Computed values

crystal	symmetry	system	method	remark	result
Hf3S4Se2	P-3m1	-	PBE+D3(BJ)	-	volume 22 Å³ per atom
Ga2InP3	P3m1	-0.75% biaxial strain in the (0001) plane	GFN1-xTB (tight binding)	-	energy relative to the unstrained cell 1.170 meV/atom; mean in-plane stress, positive in tension -1.094 GPa
PbSrFeBiO6	F-43m	at 3 GPa	GGA-PBEsol	not the ground state	lattice constant a 8.067 Å; density 8.297 g/cm³; mean distance to the nearest neighbour 2.086 Å; shortest distance from Sr to its first shell of neighbours 2.857 Å; longest distance from Sr to its first shell of neighbours 2.857 Å; change in volume -2.233 %
Si2GeO6	C2	+3% biaxial strain in the (001) plane, other dimensions held	GGA-PBE	-	energy relative to the unstrained cell 5.749 meV/atom; mean in-plane stress, positive in tension 2.264 GPa
LiSbOSe	R3m	-	vdW-DF-C09	-	energy of formation -1.0 eV per atom
Cd4S2SeTe	Cm	-1% biaxial strain in the (001) plane	Stillinger-Weber (force field)	-	energy relative to the unstrained cell 1.780 meV/atom; mean in-plane stress, positive in tension -1.044 GPa
ScGaO3	P63/mmc	-	HSE06 hybrid DFT	-	calculated smallest direct gap 4.832 eV
Pd2Ni2SiGe3	Pm	-	AM05	-	density of states within about 0.2 eV of the Fermi level 0.360 states/eV per atom
TiSe2	P6_3/mmc	at 2 GPa	r2SCAN meta-GGA	doubtful	density of states within about 0.2 eV of the Fermi level 0.211 states/eV per atom
bcc W	-	-	PET-OMAD-S (machine-learned potential)	-	energy relative to the fcc structure -498.1 meV/atom
ordered AlP0.5As0.5	R3m	+3.6% biaxial strain in the (0001) plane, other dimensions held	GGA-PBEsol	without LO-TO splitting	top optical phonon 393 cm⁻¹
Sc2GaAlO6	P-6m2	-	GGA-PBEsol	-	elastic constant C13 143.5 GPa; elastic constant C33 294.0 GPa; elastic constant C44 118.6 GPa; Poisson's ratio (Hill average) 0.296; longitudinal speed of sound in a polycrystal 8.605 km/s; transverse speed of sound in a polycrystal 4.632 km/s